* fluorinated m-HfO2(001) with 7.6 bridging F/nm², O atom (bonded to H and C; donating an H bond to O) of intact adsorbed hexafluoroacetylacetone (enol), adsorbate coverage of 0.95 per nm²: PBEsol ΔSCF on r2SCAN+rVV10 geometries (remark: its lab check passed, but had no case like this; one of several forms of this termination; the surface is metastable, as it has a lower form; at best metastable, as a reacted form is lower) core-level O 1s binding energy (from the vacuum level of the adsorbate-free surface, calibrated to one measured line) 539.07 eV, core-level O 1s binding-energy shift (relative to the substrate's own line) 2.55 eV
* α-cristobalite SiO2(101) with 4.9 Si-H per nm², O atom (in OH; bonded to H, and to Si of the surface; accepting an H bond from O) of reacted O3 (split into OH (with H from the slab, on Si) and HO2 (with H from the slab, on Si)), coverage 0.61 per nm²: r2SCAN ΔSCF on r2SCAN+rVV10 geometries (remark: its lab check passed, but had no case like this; other products may be lower) core-level O 1s binding energy (from the vacuum level of the adsorbate-free surface, calibrated to one measured line) 538.73 eV, core-level O 1s binding-energy shift (relative to the substrate's own line) 1.00 eV, initial-state part of the O 1s shift (relative to the substrate's own line) 0.42 eV, final-state (screening) part of the O 1s shift (relative to the substrate's own line) 0.58 eV